Rb₃Lu₃Te₂S₄ (P-3m1), temperature: 300
functional: Boltzmann equation in PET-MAD (on a structure that the potential relaxed and DFT didn't)
cutoff MFP giving half of the total lattice thermal conductivity at 300 K by the BTE with a machine-learned force field: 16.9 nm